Computed values

1. bare Ru(0001), reaction HfCp(NMe2)3 → C11H22HfN3* + H* (by C-H scission; HfCp(NMe2)3 = (cyclopentadienyl)tris(dimethylamido)hafnium) at a full inhibitor layer of benzaldehyde (bound by benzaldehyde → C7H5O* + ½ H2; 2.5 per nm²), 1.57 nm² cell, gas at 10 Pa: transition-state theory on r²SCAN+rVV10 (remark: not checked against measurements; a product has no bond to the surface, and might desorb; assumes that the H is carried off; with estimated vibrations) common logarithm of the net per-site reaction rate in s⁻¹ at 150 °C, competition from other reactions ignored -8.7, common logarithm of the net per-site reaction rate in s⁻¹ at 250 °C, competition from other reactions ignored -8.4, common logarithm of the net per-site reaction rate in s⁻¹ at 350 °C, competition from other reactions ignored -8.1
2. Cu4Hf3Ge2 (P-62m), r2SCAN-relaxed structure: r²SCAN + spin-orbit coupling + Boltzmann transport with a constant mean free path (remark: not checked against measurements) transverse orbital magnetoresistance Δρ/ρ at Bλ = 100 T nm (averaged over three axes) 2.1 %, transverse orbital magnetoresistance Δρ/ρ at Bλ = 1000 T nm (averaged over three axes) 61 %, longitudinal Lorentz-force magnetoresistance Δρ/ρ0 (three-axis mean, B × mean free path = 100 T nm) 0.75 %, longitudinal Lorentz-force magnetoresistance Δρ/ρ0 (three-axis mean, B × mean free path = 1000 T nm) 12 %
3. short-circuited Ir(001)/BaTiO3(001)/Ir(001) capacitor with a tetragonal P4mm film, 17 cation planes thick, ending in TiO2, fcc Ir strained to fit the film, abrupt single-domain model, planes counted from the interface that the polarization points away from: r²SCAN+rVV10 (remark: not checked against measurements) cation–anion polar displacement along the film normal in cation plane 1 0.01 Å, cation–anion polar displacement along the film normal in cation plane 2 0.10 Å, cation–anion polar displacement along the film normal in cation plane 3 0.09 Å, cation–anion polar displacement along the film normal in cation plane 4 0.08 Å, cation–anion polar displacement along the film normal in cation plane 5 0.09 Å, cation–anion polar displacement along the film normal in cation plane 6 0.07 Å
4. gallium mononitride, complex of substitutional boron on the gallium site and a vacant gallium site, charge -3, C1 symmetry, local vibrational mode: the 6th highest of 6 found about its light atoms, in a phonon gap: r²SCAN (remark: the defect has a further local mode, which wasn't calculated; further local modes may be missing) fraction of the mode's kinetic energy localized on the defect's B atom 0.34, modal KE fraction (N neighbour, 1.73 Å from defect B) 0.32, fraction of the mode's kinetic energy on an N atom 1.70 Å from the defect's B (larger fraction of 2 such atoms) 0.10, kinetic energy distribution (KED) fraction for the more weakly contributing of 2 N atoms located 1.70 Å from the defect B 0.07, modal KE fraction (N neighbour, 1.51 Å from defect B) 0.02, polar angle θ of the displacement relative to c (defect B) 30 degrees